- LiNiTe2 (space group R-3m): GGA-PBEsol resistivity ρ at 300 K 35.0 uOhm cm